DFT results

1. La3Ag3Al8 (Immm): r2SCAN meta-GGA ħω_p 2.18 eV, Fermi-surface rms average of vF 4.10 ×10⁵ m/s, product of electrical resistivity ρ and carrier mean free path λ 46.0 ×10⁻¹⁶ Ω m², smallest principal plasma frequency 1.92 eV, highest plasma frequency ωp in any direction 2.36 eV, resistivity–mean free path product along the best axis 42.2 ×10⁻¹⁶ Ω m²